{"formula": "NpNi2Sn2", "sg": "I4/mmm", "xc": "DFT (LDA)", "magnetic moment [μB/atom]": 0.39}
{"formula": "trigonal RhCo5Ni4", "sg": "#156", "case": "-2.25% (0001) biaxial strain, out-of-plane dimension fixed", "xc": "MS-PBEl", "magnetic moment [μB/atom]": 1.19}
{"formula": "tetragonal Bi2RuFeO6", "sg": "#123", "case": "under 5 GPa pressure", "xc": "OFR2", "magnetic moment [μB/atom]": 0.57}
{"formula": "tetragonal BaMnSb2", "sg": "#129", "xc": "DFT-PBEsol", "magnetic moment [μB/atom]": 0.00}
{"formula": "rhombohedral MnNiS2", "sg": "#166", "xc": "MVS", "remark": "doubtful", "magnetic moment [μB/atom]": 0.67}
{"formula": "monoclinic Co2Ni3Pt3Al4", "sg": "#6", "case": "under 10 GPa pressure", "xc": "DFT-PBEsol", "magnetic moment [μB/atom]": 0.13}
{"formula": "orthorhombic Ti5TaFe6", "sg": "#71", "xc": "v2-sregTM", "magnetic moment [μB/atom]": 0.02}
{"formula": "monoclinic Fe2RuNi2Cu", "sg": "#5", "case": "moments aligned ↑↑↓", "xc": "vdW-DF2", "magnetic moment [μB/atom]": 0.32}